First-principles data

PBEsol predicts that a nanosheet of GaIn2Se2S (uniaxial strain of +1.5% parallel to the shortest primitive vector, no Poisson relaxation) has a strain energy Es of 1.253 meV atom⁻¹ and a 2D uniaxial stress σ (positive in tension) of 0.890 N/m.
PBE gives NbZrCN (space group #99) (biaxially strained by -1.5% in the (001) plane) a mean atomic volume of 11.5 Å³/atom.
PBE gives Ru2Ta3 (space group #123) a D(E) averaged from about 0.2 eV below to about 0.2 eV above EF of 0.952 states/eV per atom.
PET-OMat-S (machine-learned potential) predicts that W (space group Im-3m) (+2% biaxial strain in the (001) plane) has a strain energy Es of 20.50 meV atom⁻¹ and an average in-plane stress (σxx + σyy)/2 (tensile > 0) of 9.856 GPa.
HSE06@PBE predicts that α-sodium metaaluminate (space group #166) has a calculated direct gap Eg,dir of 6.460 eV.
rigid-ion Morse (force field) predicts that TiGeSiO6 (space group #3) (-2.4% [001] uniaxial strain) has a mean atomic volume of 16.5 Å³/atom.
PW91 gives Li2BiPF12 (space group P-1) (on the lattice of Li2BiAsF12) a calculated direct gap Eg,dir of 2.445 eV.
PBE predicts that AlHfCSi (space group #160) has a mean atomic volume of 14.4 Å³/atom.
PBE predicts that GaAlSbBi (space group P3m1) (+1.5% biaxial strain in the (0001) plane, other dimensions held) has a mean nearest-neighbor separation of 2.748 Å, a distance from bismuth to the closest atom in its first coordination shell of 2.782 Å and a largest Bi–ligand distance in the first coordination shell of 2.803 Å.
LDA (VWN) gives TiW (space group Cmmm) (remark: doubtful: it includes the strain energy of another functional's geometry) a total-energy difference E − E_P4/mmm of -184.1 meV atom⁻¹.
MACE-MPA-0 (machine-learned potential) gives hexagonal hafnium diboride (biaxially strained by +2.4% in the (0001) plane) a lowest zone-center optical phonon frequency (negative if imaginary) of 363.1 cm-1.
r2SCAN predicts that VAlSr4O8 (space group #12) (remark: doubtful) has an electron effective mass of 1.78 m_0.
PET-MAD-S 1.6 (machine-learned potential) predicts that Ti3W4 (space group Fmmm) (+0.8% uniaxial strain along [001]) has a mean atomic volume of 16.4 Å³/atom.
PBE predicts that TiWRu2 (space group P4/mmm) (+3% biaxial strain in the (001) plane, other dimensions held) has a D(E) averaged from about 0.2 eV below to about 0.2 eV above EF of 0.792 states/eV per atom and an avg. Fermi velocity vF of 3.906 10⁵ m/s.
PET-OMat-S (machine-learned potential) predicts that Ba3SnTi2O9 (space group P4/mmm) (at 8 GPa) has a mean atomic volume of 13.0 Å³/atom.
MACE-MPA-0 (machine-learned potential) gives Pt3Pd (space group #166) an elastic modulus C44 of 43.91 GPa, a Poisson's ratio from the Hill-averaged bulk and shear moduli of 0.386, a longitudinal acoustic velocity (polycrystalline average) of 4.045 km/s, an isotropic aggregate VS of 1.743 km/s and a Debye temperature derived from elastic moduli of 234.7 K.
PBE+D3(BJ) gives ordered Zn0.25Cd0.75S (space group #8) (+1% [001] uniaxial strain) a strain energy Es of 0.397 meV atom⁻¹ and an axial stress under uniaxial loading (tensile positive) of 0.533 GPa.
PBEsol+D3(BJ) gives ordered AgIn0.5Al0.5O2 (space group #1) (remark: doubtful: it includes the strain energy of another functional's geometry) a total-energy difference E − E(ordered C2/m) of -6.673 meV atom⁻¹.
PBE gives Li3NbS4 (space group P-43m) (remark: without LO-TO splitting) a highest Γ-point phonon frequency of 472 cm-1.
PBE gives baddeleyite-type titania an average distance from the Ti site to its 7 nearest neighbors of 2.047 Å.
r2SCAN predicts that InCu2Ag (space group #156) (remark: doubtful: it includes the strain energy of another functional's geometry) has a heat of formation of 0.06 eV per atom.
PBE predicts that MoHfN2 (space group #187) has a heat of formation of -0.91 eV per atom.
rev-vdW-DF2 gives palladium monotelluride (space group #166) a mass density of 8.535 g/cc, a mean nearest-neighbor separation of 2.628 Å, an a-axis length of 4.019 Å, a lattice parameter c of 19.53 Å and an average distance from the Pd site to its 6 nearest neighbors of 2.664 Å. Experimentally, PdTe (kotulskite, nickeline type, P63/mmc) has a density of 9.18 g/cm³.
r²SCAN+D3(BJ) gives ZnLi6S4 (space group #186) a calculated energy band gap of 3.51 eV.
PBE+U gives Cd2PtGdMg2 (space group #189) a mean atomic volume of 22.0 Å³/atom.
PBE gives Pb4S2SeTe (space group Cmmm) a calculated direct gap Eg,dir of 0.233 eV.
HSE06 gives VHf2AlO8 (space group #82) a calculated direct gap Eg,dir of 3.166 eV.
HSE06 predicts that TaCu3Se3S (space group #160) has a calculated energy band gap of 2.63 eV.
TPSS predicts that a nanosheet of indium monosulfide (uniaxial strain of +1.5% in the sheet plane, transverse to the shortest primitive vector) (remark: doubtful) has a hole effective mass (harmonic mean over directions) of 3.361 m_0.
PBE+D3(BJ) predicts that Pt2VSe4Te2 (space group #164) (+2% biaxial strain in (0001), no Poisson relaxation) has a D(E) averaged from about 0.2 eV below to about 0.2 eV above EF of 0.542 states/eV per atom, a spin polarization near the Fermi level of 69.95 %, a maximum spin magnetic moment on a single atom of 1.694 Bohr magnetons, a strain energy Es of 9.823 meV atom⁻¹ and an average in-plane stress (σxx + σyy)/2 (tensile > 0) of 3.494 GPa.
LDA predicts that ScLaZnO4 (space group #107) has a mean atomic volume of 12.2 Å³/atom.
PBEsol predicts that Bi2OSeCl2 (space group #115) has a hole effective mass (harmonic mean over directions) of 0.643 m_0.